{"compound": "palladium", "space_group": "Fm-3m, no. 225", "system": "in shear on (111) along [11-2], other stresses relaxed", "method": "r2SCAN meta-GGA", "remark": "a lower, probably false magnetic state was set aside", "shortest Pd-Pd distance (among the unstrained crystal's neighbours, at the highest stress) [Å]": 2.71, "longest Pd-Pd distance (among the unstrained crystal's neighbours, at the highest stress) [Å]": 3.00}
{"compound": "the reaction Ni(acac)* → Ni* + acac* on Al/Ni-terminated NiAl(110) precovered with 12.8 Al per nm²", "system": "0.94 nm² cell, acac: acetylacetonate", "method": "r2SCAN+rVV10//rev-vdW-DF2", "remark": "the same calculation in rev-vdW-DF2 missed its lab check on clean surfaces' barriers; an adsorbed state may be short-lived", "activation barrier from the adsorbed reactant [eV]": 0.11}